Compound  Symmetry  Case  Functional  Remark  Result
gas-phase reaction WCl4I + HI → WCl3I2 + HCl  -  -  ωB97M-V//ωB97X-D3(BJ)  this method missed its lab check on transition metals' reaction enthalpies; strong spin-orbit coupling is left out  reaction enthalpy at 298 K 5.1 kJ/mol; Gibbs energy of reaction at 100 °C and 1 bar 6.7 kJ/mol; Gibbs energy of reaction at 200 °C and 1 bar 7.3 kJ/mol; Gibbs energy of reaction at 300 °C and 1 bar 7.8 kJ/mol; Gibbs energy of reaction at 400 °C and 1 bar 8.4 kJ/mol
amorphous indium zinc oxide with an atomic In:Zn ratio of 1:1  -  In atom (with a share of the trapped electrons; neighbours O at 2.08, 2.11 and 2.28 Å; nearest metal In at 2.82 Å; 3.17 Å from the defect) at interstitial H (charge -1; as a hydroxyl; nearest metals In at 2.6 Å, In at 2.7 Å, In at 3.2 Å, In at 3.2 Å and In at 3.4 Å)  HSE06 on r²SCAN geometries  such values missed their lab check, which had only other elements; a learned potential made the glass; it may ionize in a larger cell; metals trap two of the electrons, and in HSE06 such forms are almost never as stable as charge +1  quadrupole coupling C_Q of ¹¹⁵In 379 MHz; field-gradient asymmetry η 0.84
alpha-alumina  R-3c  interstitial ruthenium (Ru_{i}), charge +3, spin 1/2, about C1 symmetry, nucleus: Al with 6 O at 1.80 to 2.12 Å, 3.49 Å from the atom with the most spin  HSE06  -  quadrupole coupling eQVzz/h of ²⁷Al 3.07 MHz; field-gradient asymmetry η 0.56; net spin on the atom (in its Voronoi cell) 0.003 electrons; net s spin on the atom (in its PAW sphere) 0.001 electrons; net p spin on the atom (in its PAW sphere) 0.001 electrons; net d spin on the atom (in its PAW sphere) 0.001 electrons
the aqueous cleavage of the Si-Si bond of SiH2(SiH3)-SiH3 (a cluster model of silicon) by HF2⁻  -  6 further explicit waters, etchant at 1 mol/L, associative path  ωB97M-V/C-PCM//B3LYP-D4  this method missed its lab check  Gibbs energy of the reactant complex relative to the separated reactants (25 °C) 41.7 kJ/mol; Gibbs energy of the first transition state relative to the separated reactants (Si-F forms, 25 °C) 89.2 kJ/mol; Gibbs energy of the first intermediate relative to the separated reactants (adduct, 25 °C) 69.7 kJ/mol; Gibbs energy of the second intermediate relative to the separated reactants (with the bond broken and a new group on the center, 25 °C) 102.8 kJ/mol; Gibbs energy of the third intermediate relative to the separated reactants (with the bond broken and a new group on the center, 25 °C) 105.2 kJ/mol; Gibbs energy of the product complex relative to the separated reactants (25 °C) -53.6 kJ/mol
protolytic cleavage of a ligand from In(CH3)3 by CH3C(O)OH yielding In(CH3C(O)O)(CH3)2 and CH4 in the gas phase  -  -  transition-state theory with Eckart tunneling on r²SCAN-D4//ωB97X-D3(BJ)  the same calculation in ωB97M-V missed its lab check on rates; overstated, as the saddle lies below the reactants  log10 of the rate constant in cm³ molecule⁻¹ s⁻¹ (100 °C, high-pressure limit) -9.6; log10 of the rate constant in cm³ molecule⁻¹ s⁻¹ (200 °C, high-pressure limit) -10.3; log10 of the rate constant in cm³ molecule⁻¹ s⁻¹ (300 °C, high-pressure limit) -11.1; log10 of the rate constant in cm³ molecule⁻¹ s⁻¹ (400 °C, high-pressure limit) -11.6
T-phase (P42/nmc) HfO2 (101) film with 6 layers of metal ions and vacuum on both sides  -  indexed on a 3.6 × 3.6 × 5.2 Å cell, with 2 H2O taken up on each face, doped with 1 Ti for Hf per 45 Å² cell, dopants in the outermost cation layer at the face with the lower vacuum level before doping  one-shot HSE06 on r²SCAN+rVV10 orbitals and geometries  not checked against measurements; includes the doped film's leaving its phase  solution energy (taking up rutile TiO2 and giving off monoclinic HfO2) -0.490 eV per Ti
trigonal ditungsten carbide  P-31m  dissolved Ir, rich limits set by the pure elements or spontaneous vacancies, ignoring other compounds  RPBE on r²SCAN geometries  the same calculation in r2SCAN missed its lab check  equilibrium activation energy of diffusion by W vacancies, from its most stable site (W-rich) 3.83 eV; equilibrium activation energy of diffusion by W vacancies, from its most stable site (C-rich) 3.78 eV
bare (100) facet of CaO  -  reaction Ca* + 2 HCl(g) + TMEDA(g) → Ca vacancy holding 2 H + CaCl2(TMEDA)(g) (TMEDA = tetramethylethylenediamine) at a top Ca atom (originally bonded to 5 O), 1.37 nm² cell  RPBE//r²SCAN+rVV10  not checked against measurements  overall reaction energy per atom removed -1.76 eV
oxygen vacancy in amorphous indium–tungsten–zinc oxide (In:W:Zn atomic ratio 3:1:2)  -  24 sampled sites that can trap electrons, Fermi level at the conduction band minimum  DD-PBE0  a learned potential made the glass; not checked against measurements; single trapped electrons weren't searched, and may be lower in hybrids  share of sites whose stable charge is 0 96 %; share of sites whose stable charge is +1 4 %
Ti at the Σ3 (112)[1-10] symmetric tilt grain boundary in fcc Ir  -  substituting for Ir, 1.38 solute atoms per nm²  PBEsol + Landauer transport  the same calculation in r2SCAN missed its lab check on pure metals' clean boundaries; the solute hardly binds there; the solute's site lies off the boundary plane; may not be converged  specific resistance added to the clean boundary's 0.082 fΩ m²; specific resistance 0.644 fΩ m²; mean electron reflection probability 56.4 %; Landauer conductance per area 0.8763 ×10¹⁵ S/m²
bare Si(100), with buckled dimers (p(2×2))  -  reaction MoO2Cl* → MoO2* + Cl* (further dissociation; following MoO2Cl2 → MoO2Cl* + Cl*; the grafted Mo is bonded to one Si of the surface), 1.18 nm² cell  r²SCAN+rVV10  not checked against measurements; its electronic state is in doubt  reaction energy (to the product, at the best site found) -0.13 eV
gaseous GaI2  -  name: gallium diiodide  G0W0@ωB97X-D3(BJ)//ωB97X-D3(BJ)  not checked against measurements  binding energy of occupied level 1 (counted from the highest, with levels of like energy grouped) 8.3 eV; binding energy of occupied level 2 (counted from the highest, with levels of like energy grouped) 9.8 eV; binding energy of occupied level 3 (counted from the highest, with levels of like energy grouped) 10.0 eV; binding energy of occupied level 4 (counted from the highest, with levels of like energy grouped) 10.4 eV; binding energy of occupied level 5 (counted from the highest, with levels of like energy grouped) 10.6 eV; binding energy of occupied level 6 (counted from the highest, with levels of like energy grouped) 10.9 eV
orthorhombic Hf0.5Zr0.5O2 slab between the (111) surfaces of two TiN electrodes  -  interstitial O (2.6 Å into the electrode from the electrode's outer plane that the polarization points towards; nearest its centre are O at 0.0 Å, Ti at 1.9 Å and Ti at 1.9 Å) in a stack  PBEsol on r²SCAN geometries  atoms' shifts narrowly missed their lab check; one small model of the interface; a lower structure may be missing; the stack's own moments are left out  initial-state Ti 2p binding-energy shift caused by the defect (mean over 2 atoms 1.9 Å from the defect's centre, the lower in value of 2 sorts there) -0.03 eV; initial-state Ti 2p binding-energy shift caused by the defect (one atom 1.9 Å from the defect's centre, the higher in value of 2 sorts there) 0.10 eV; initial-state Ti 2p binding-energy shift caused by the defect (one atom 2.0 Å from the defect's centre) 0.36 eV; initial-state N 1s binding-energy shift caused by the defect (one atom 2.2 Å from the defect's centre, the lower in value of 2 sorts there) -0.78 eV; initial-state N 1s binding-energy shift caused by the defect (mean over 2 atoms 2.2 Å from the defect's centre, the higher in value of 2 sorts there) -0.38 eV; initial-state N 1s binding-energy shift caused by the defect (one atom 2.3 Å from the defect's centre) -0.30 eV
single Au adatom on the Nb(110) surface  -  -  RPBE  the same calculation in r2SCAN+rVV10 missed its lab check on metal adatoms  adsorption energy from the free atom (negative if bound) -3.435 eV
orthorhombic hafnium oxide  Pca2_1  silicon–carbon defect pair (Si_{Hf}–C_{O}), charge -1, spin 1/2, on the O site with 4 Hf at a mean 2.18 Å, about C1 symmetry, nucleus: Hf with 6 O at 2.05 to 2.29 Å and 1 C at 2.42 Å, 2.42 Å from the atom with the most spin  r²SCAN on HSE06 geometries  this charge is never the stable one; the electron may be partly the host's own; the isotropic part lacks core polarization  isotropic ¹⁷⁷Hf hyperfine coupling a -17.3 MHz; axial ¹⁷⁷Hf hyperfine coupling b (A∥ = a + 2b) 0.83 MHz
solid C12H28GeN2O2Se (SMILES CC1(C)C[N+](C)(C)[Ge-]2([Se-])([O]1)[O]C(C)(C)C[N+]2(C)C)  -  molecular crystal, space group P21/c, 4 formula units per primitive cell  r²SCAN-D4//rev-vdW-DF2  the same calculation in rev-vdW-DF2 missed its lab check on differences between like compounds  static sublimation energy (no vibrations) 108.1 kJ/mol; sublimation enthalpy at 298 K (estimated as the static energy minus 2RT) 103.2 kJ/mol; D4 dispersion part of the static sublimation energy 65.4 kJ/mol
hexagonal pentatitanium trisilicide  P6_3/mcm  vacancy-assisted magnesium migration, on Ti's site, paired with a vacancy of Ti  RPBE on r²SCAN geometries  the same calculation in r2SCAN missed its lab check; a structure wasn't relaxed in its final electronic state  activation energy of diffusion at a fixed vacancy concentration 2.47 eV
bare Cu2O(111)  -  reaction TiCl4 → TiCl3* + Cl* (dissociative adsorption), 1.24 nm² cell  rev-vdW-DF2//r²SCAN+rVV10  r2SCAN+rVV10 missed its lab check on barriers; other bonds change too  activation barrier (from the adsorbed state) 0.38 eV; transition-state energy (relative to the separated reactants) -2.37 eV; reverse barrier 0.04 eV
Pca2₁ HfO2 with 12.5% Y on cation sites, compensated by vacancies on 3.12% of O sites  -  (001) film at -2% biaxial strain, one quasi-random Hf28Y4O62 cell, single domain, axis 1 the long one and 3 along the polarization as counted from fluorite  LDA  not checked against measurements  piezoelectric constant e33 -0.44 C/m²; piezoelectric constant e31 0.59 C/m²; piezoelectric constant e32 -1.32 C/m²; piezoelectric constant e15 0.44 C/m²; piezoelectric constant e24 1.00 C/m²
HF2⁻-mediated Sn–O bond scission in the SnO2 model cluster Sn(OH)3-OSn(OH)3 in water  -  3 further explicit waters, etchant at 1 mol/L, a path on which the metal first binds the new group  PBE0-D3(BJ)/SMD//B3LYP-D4  this method missed its lab check; the change with temperature is unreliable; the metal has fewer neighbors than in many solids, so may react far more easily than its film; the metal may hold too few waters; ωB97M-V's barriers on metals are below measured ones; forms with a further bridge, which can be much lower, were left out  log10 of the Eyring rate per bond in s⁻¹ (80 °C, 1 mol/L of etchant) 5.3
tetragonal SrTiO3  I4/mcm  Cu on Ti's site, net spin 1 μB at charge 0 and 2 μB at charge -1, in a metastable form at charge 0  HISS  may be a broken-symmetry spin state; depends on the cell's size; may include a distortion of the host itself  mass-weighted displacement ΔQ between the charge states (0/-1) 2.63 amu^½ Å; largest displacement of an atom between the charge states (0/-1) 0.16 Å
aqueous cleavage of the Si-H bond of SiH(CH3)2-H (a cluster model of hydrogen-rich SiC or SiCO) by F⁻  -  3 further explicit waters, etchant at 1 mol/L, associative path  DLPNO-CCSD(T)/CBS//B3LYP-D4 plus ωB97M-V/SMD solvation  this method missed its lab check; the change with temperature is unreliable  log10 of the Eyring rate per bond in s⁻¹ (80 °C, 1 mol/L of etchant) -5.1
interstitial H near the interface of SiO2 on Ge(001)  -  1.0 Å into the amorphous SiO2 from interface 2, bonded to 1 O at charge +1, bonded to 1 O at charge -1  r²SCAN  one site in one model; one charge is only metastable; includes a wider rearrangement of the stack; the H stays a proton, with its electrons on the stack's own atoms; the same calculation in HSE06 missed its lab check  transition level above valence band of Ge (0/-1) 0.37 eV
α-quartz SiO2(0001) with 9.7 F per nm², after replacing 0.7 O per nm² by 2 F each  -  1.44 nm² cell  r²SCAN+rVV10  from a provisional projection  mean F-Si ICOHP (added F bonded to 1 Si) -9.21 eV; mean F-Si bond order ICOBI (added F bonded to 1 Si) 0.68
reconstructed clean β-Si3N4(0001) surface after adsorption of 5.3 Cl/nm²  -  1.50 nm² cell  rev-vdW-DF2//r²SCAN+rVV10  a rebuilt layer, which a real surface needn't reach  shift of the vacuum level from the unmodified surface (against the potential deep in the slab) 0.41 eV
OsAl  Pm-3m  P trapped at a vacancy of Al, P next to 8 Os and 6 Al  RPBE on rescaled r²SCAN geometries  not checked against measurements; the lone vacancy reconstructs, with one Os atom moved from its own site to a site of Al  binding energy of interstitial P to the vacancy (positive if they attract, without zero-point energy) 5.95 eV; binding energy of interstitial P to the vacancy (positive if they attract, with zero-point energy from r2SCAN) 6.00 eV
bare CoSi2(111), ending in a Si-Co-Si trilayer  -  N atom (bonded to H and 2 C, and to Si of the surface) of intact adsorbed HNEtMe, coverage 0.91 per nm²  r²SCAN+rVV10  -  bond length N-H 1.02 Å; shortest bond length N-C 1.49 Å; longest bond length N-C 1.50 Å; bond length N-Si (to the surface) 1.96 Å; height above the adsorbate-free surface's top heavy atom 1.9 Å
gaseous CH2ClCH2Cl  -  name: 1,2-dichloroethane  binary-encounter-Bethe (BEB) theory on G0W0 levels//ωB97X-D3(BJ)  not checked against measurements  total electron-impact ionization cross section at 100 eV 11.7 Å²; total electron-impact ionization cross section at 200 eV 9.13 Å²; total electron-impact ionization cross section at 500 eV 5.26 Å²; total electron-impact ionization cross section at 1000 eV 3.16 Å²
single Ge atom adsorbed on Ru(0001) with a monolayer of H in the fcc hollow sites  -  -  r²SCAN+rVV10  -  distance to the nearest H atom (at the easiest hop's saddle) 2.09 Å; height above the clean surface's outermost atom (at the easiest hop's saddle) 1.05 Å; Bader charge (at the easiest hop's saddle) 0.40 e; magnitude of its Hirshfeld spin moment (at the easiest hop's saddle) 0.00 μB
a-InGaZnO (In:Ga:Zn = 3:2:1)  -  O atom (bonded to 3 In and 2 Zn; to 3 In and 1 Zn without the defect; 3.96 Å from the defect) at an O vacancy holding one H (charge -1; as H on metal; the missing O was bonded to 1 In, 2 Ga and 1 Zn; nearest metals Ga at 1.8 Å, In at 1.9 Å, Ga at 2.3 Å, Zn at 2.3 Å and Ga at 3.5 Å)  r²SCAN  such values missed their lab check; a learned potential made the glass; metals trap two of the electrons, and in HSE06 such forms are almost never as stable as charge +1  quadrupole coupling C_Q of ¹⁷O 1.61 MHz; field-gradient asymmetry η 0.29
zircon (ZrSiO4)  -  interstitial phosphorus (P_{i})  HSE06  a lower state may be missing; this method missed its lab check  lowest stable charge -3 e
amorphous gallium zinc oxide with an atomic Ga:Zn ratio of 5:1  -  Ga atom (bonded to 4 O; 3.12 Å from the defect) at interstitial H (charge -1; as H on metal; nearest metals Zn at 1.7 Å, Ga at 1.7 Å, Zn at 2.8 Å, Ga at 3.1 Å and Ga at 3.1 Å)  LAK on r²SCAN geometries  such values missed their lab check; a learned potential made the glass; usually not the lowest form at this charge; the sign means little, as η is near 1  quadrupole coupling C_Q of ⁷¹Ga 17.9 MHz